NbP in I41md, -0.8% uniaxial strain along [110] by PET-OMAD-S (machine-learned potential) → elastic strain energy 1.094 meV/atom, longitudinal stress in uniaxial tension (+) or compression (−) -2.739 GPa
hexagonal LiO in P63/mmc, -0.8% uniaxial strain along [11-20] by PBE → elastic strain energy 0.317 meV/atom, longitudinal stress in uniaxial tension (+) or compression (−) -1.159 GPa
PtS2 in P-3m1, +1.6% uniaxial strain along [1-100], other dimensions held by LDA → elastic strain energy 3.219 meV/atom, longitudinal stress in uniaxial tension (+) or compression (−) 3.938 GPa
m-ZrLi2O3, +1% biaxial strain in the (001) plane by rigid-ion Morse (force field) → elastic strain energy 1.259 meV/atom, direction-averaged in-plane stress σip (positive for tension) 1.944 GPa
Sc4YN5 in I4/m, +2% biaxial strain in the (110) plane, other dimensions held by r²SCAN → elastic strain energy 14.21 meV/atom, direction-averaged in-plane stress σip (positive for tension) 8.964 GPa
AlIn2AsSb2 in Imm2, +1.2% biaxial strain in the (100) plane by r²SCAN → elastic strain energy 2.878 meV/atom, direction-averaged in-plane stress σip (positive for tension) 1.247 GPa
ZnMgO2 in P3m1, +3% biaxial strain in the (0001) plane, other dimensions held by PBE+D3(BJ) → elastic strain energy 19.11 meV/atom, direction-averaged in-plane stress σip (positive for tension) 8.050 GPa
Pb2BiNbO6 in Amm2, -3% biaxial strain in the (010) plane, other dimensions held by MACE-MPA-0 (machine-learned potential) → elastic strain energy 13.57 meV/atom, direction-averaged in-plane stress σip (positive for tension) -4.411 GPa
ZnMg3S3Se in Pmm2, -3% biaxial strain in the (001) plane, other dimensions held by PBEsol → elastic strain energy 17.59 meV/atom, direction-averaged in-plane stress σip (positive for tension) -4.339 GPa
SiGe in R3m, +2.4% biaxial strain in the (0001) plane, other dimensions held by PBE → elastic strain energy 14.27 meV/atom, direction-averaged in-plane stress σip (positive for tension) 4.078 GPa
HfSnS4 in P2/m, +3% biaxial strain in the (100) plane by optB88-vdW → elastic strain energy 16.51 meV/atom, direction-averaged in-plane stress σip (positive for tension) 3.623 GPa
SiO2 in C2, -2% biaxial strain in the (001) plane by PET-OMAD-S (machine-learned potential) → elastic strain energy 4.771 meV/atom, direction-averaged in-plane stress σip (positive for tension) -2.181 GPa
CoNi3Si8 in Pmmm, -2% biaxial strain in the (001) plane by GFN1-xTB (tight binding) → elastic strain energy 5.017 meV/atom, direction-averaged in-plane stress σip (positive for tension) -2.829 GPa
NbTa5 in P2/m, +2.4% uniaxial strain along [001] by RPBE (remark: doubtful: it includes the strain energy of another functional's geometry) → elastic strain energy -2.789 meV/atom
AlGa4InP6 in R3, -1% biaxial strain in the (0001) plane by PBEsol → elastic strain energy 2.519 meV/atom, direction-averaged in-plane stress σip (positive for tension) -1.935 GPa
ZnGePAs in I212121, +1% uniaxial strain along [010] by SevenNet-l3i5 (machine-learned potential) → elastic strain energy 0.354 meV/atom, longitudinal stress in uniaxial tension (+) or compression (−) 0.518 GPa